Computed values

V3(PO4)2 (space group Cmce) by r2SCAN+U => shear modulus of elasticity 86 GPa, Young's modulus (Y) 216 GPa
Se5Sn3 (space group P21/m, no. 11) by r2SCAN+rVV10 => formation energy from the elements -0.4 eV atom⁻¹
CoTe5Ti2 (space group P-3m1, no. 164) by r2SCAN+rVV10 => maximum local magnetic moment 1.48 μB, spontaneous magnetization 0.00 T, spin polarization ratio at the Fermi energy (absolute value) 0.00 %, energy of the lowest non-ferromagnetic order relative to the ferromagnetic state -51 meV per magnetic atom
Ni3Cu (space group I4/mmm) by DFT-r2SCAN => shear modulus of elasticity 88 GPa, Young's modulus (Y) 232 GPa
GaSbSi2 (space group Cc, no. 9) by r2SCAN+rVV10 => density 4.29 g cm⁻³, signed distance to the hull of all other phases (positive above) 104 meV atom⁻¹, atomization energy per atom 3.86 eV atom⁻¹
STl2(10-13) surface (space group P-3m1, no. 164) by r2SCAN+rVV10 (remark: perhaps lowered by a distortion) => surface formation energy 0.3 J m-2
ilmenite AgSbO3 (space group R-3) by AFQMC on cohesion (against r2SCAN) => auxiliary-field quantum Monte Carlo correction to the cohesive energy -0.02 eV atom⁻¹
Ag2Cl3Li (space group P-3m1, no. 164) by DFT-r2SCAN => compression modulus 43 GPa
GdH6RbRu (space group F-43m, no. 216) by DFT-r2SCAN => maximum local magnetic moment 6.98 μB, spontaneous magnetization 0.77 T, energy of the lowest non-ferromagnetic order relative to the ferromagnetic state 2 meV per magnetic atom
Fe6Ir2GaGe3 (space group P-6m2) by DFT-r2SCAN => magnetization M 1.3 Bohr magnetons per atom
NiGe3 (space group P-3m1), no spin by DFT-r2SCAN => density 6.59 g cm⁻³, atomization energy per atom 4.15 eV atom⁻¹, DOS(E_F) 0.248 per eV per atom
Co3Si2TcV2 (space group Pn-3m, no. 224) by DFT-r2SCAN => shear modulus of elasticity 111 GPa, Young's modulus (Y) 289 GPa